formula & space group & functional & result \\
\hline
monoclinic Mo1 N3 Ti1 Zr1 & Pm & MACE-MPA-0 (machine-learned potential) & shear modulus (Hill average) 101.5 GPa; Young's modulus (Hill average) 267.8 GPa; Poisson's ratio (Hill average) 0.319; longitudinal speed of sound in a polycrystal 7.337 km/s; transverse speed of sound in a polycrystal 3.780 km/s; elastic Debye temperature 570.1 K \\
KNaSb2O6 & R3 & PBE & shear modulus (Hill average) 28.49 GPa; Young's modulus (Hill average) 70.08 GPa; highest zone-centre vibration of the computed cell 627.9 cm⁻¹; energy of mixing from NaSbO3 and KSbO3 in the R-3 structure 14.6 meV/atom; Poisson's ratio (Hill average) 0.230; longitudinal speed of sound in a polycrystal 4.311 km/s \\
CsRb3Cl2Br2 & I4/mmm & PBE+D3 & shear modulus (Hill average) 6.19 GPa; Young's modulus (Hill average) 15.77 GPa; highest zone-centre vibration of the computed cell 108.5 cm⁻¹; energy of mixing from Cs2ClBr and Rb2ClBr in the P4/mmm structure 3.620 meV/atom; Poisson's ratio (Hill average) 0.275; longitudinal speed of sound in a polycrystal 2.584 km/s \\
trigonal Cd1 Hg5 S6 & P31m & Stillinger-Weber (force field) & shear modulus (Hill average) 26.72 GPa; Young's modulus (Hill average) 70.78 GPa; highest zone-centre vibration of the computed cell 355.9 cm⁻¹; energy of mixing from CdS and HgS in the P63mc structure 0.019 meV/atom; Poisson's ratio (Hill average) 0.324; longitudinal speed of sound in a polycrystal 3.775 km/s \\
orthorhombic C1 N4 Nb4 Si1 Ta4 & C222 & MACE-MPA-0 (machine-learned potential) & shear modulus (Hill average) 58.84 GPa; Young's modulus (Hill average) 164.1 GPa; highest zone-centre vibration of the computed cell 712.0 cm⁻¹; energy of mixing from Ta2Nb2CN2 and Ta2Nb2SiN2 in the I-4m2 structure -18.63 meV/atom \\
B1 aluminum phosphide & - & GFN1-xTB (tight binding) & shear modulus (Hill average) 40.71 GPa; Young's modulus (Hill average) 105.8 GPa; elastic constant C11 167.0 GPa; elastic constant C12 48.74 GPa; elastic constant C44 31.58 GPa; Poisson's ratio (Hill average) 0.300 \\
tetragonal B1 Ga1 P2 & P-4m2 & optB88-vdW & shear modulus (Hill average) 82.32 GPa; Young's modulus (Hill average) 197.2 GPa; Poisson's ratio (Hill average) 0.197; longitudinal speed of sound in a polycrystal 7.700 km/s; transverse speed of sound in a polycrystal 4.728 km/s; elastic Debye temperature 615.8 K \\
rhombohedral Pb1 S1 Se1 Sn1 & R3m & PBEsol & shear modulus (Hill average) 32.37 GPa; Young's modulus (Hill average) 81.77 GPa; elastic constant C11 98.40 GPa; elastic constant C12 29.21 GPa; elastic constant C13 44.87 GPa; elastic constant C33 82.86 GPa \\